[DFT-r2SCAN] RaNb5O8 (P4/m): mean Bader atomic volume of radium = 24.6 Å3, mean Bader atomic volume of niobium = 11.9 Å3, mean Bader atomic volume of oxygen = 12.4 Å3
[DFT-r2SCAN] ZrIn3 (I4/mmm): mean Bader atomic volume of zirconium = 17.8 Å3, mean Bader atomic volume of indium = 23.9 Å3
[DFT-r2SCAN] PuFeC2 (P4/nmm): mean Bader atomic volume of plutonium = 16.9 Å3, mean Bader atomic volume of iron = 10.4 Å3, mean Bader atomic volume of carbon = 10.0 Å3
[r2SCAN+rVV10] C16H20N6O8Zn (P-1): mean Bader atomic volume of zinc = 9.4 Å3, mean Bader atomic volume of carbon = 8.0 Å3, mean Bader atomic volume of oxygen = 16.7 Å3, mean Bader atomic volume of nitrogen = 12.9 Å3, mean Bader atomic volume of hydrogen = 3.9 Å3
[DFT-r2SCAN] PdPt3Ga2 (Pmc21): mean Bader atomic volume of palladium = 15.5 Å3, mean Bader atomic volume of platinum = 17.7 Å3, mean Bader atomic volume of gallium = 10.2 Å3
[DFT-r2SCAN] Sc3PdGa3Si2 (P-62m): mean Bader atomic volume of scandium = 11.4 Å3, mean Bader atomic volume of palladium = 21.0 Å3, mean Bader atomic volume of gallium = 16.8 Å3, mean Bader atomic volume of silicon = 23.1 Å3
[DFT-r2SCAN] Y3Zn2In3 (Cmcm): mean Bader atomic volume of yttrium = 18.3 Å3, mean Bader atomic volume of zinc = 22.1 Å3, mean Bader atomic volume of indium = 30.6 Å3
[DFT-r2SCAN] Fe6NiGe (C2/m): mean Bader atomic volume of iron = 11.4 Å3, mean Bader atomic volume of nickel = 12.4 Å3, mean Bader atomic volume of germanium = 14.6 Å3
[DFT-r2SCAN] Ta3B2As (P6_3/mmc): mean Bader atomic volume of tantalum = 12.8 Å3, mean Bader atomic volume of boron = 12.4 Å3, mean Bader atomic volume of arsenic = 19.8 Å3
[DFT-r2SCAN] Ti4CuZn3 (P4/mmm): mean Bader atomic volume of titanium = 12.0 Å3, mean Bader atomic volume of copper = 18.0 Å3, mean Bader atomic volume of zinc = 18.2 Å3
[DFT-r2SCAN] LaScMg2 (P4/mmm): mean Bader atomic volume of lanthanum = 32.2 Å3, mean Bader atomic volume of scandium = 19.9 Å3, mean Bader atomic volume of magnesium = 28.4 Å3
[DFT-r2SCAN] LaCuBN (P4/nmm): mean Bader atomic volume of lanthanum = 19.1 Å3, mean Bader atomic volume of copper = 13.0 Å3, mean Bader atomic volume of boron = 7.9 Å3, mean Bader atomic volume of nitrogen = 14.5 Å3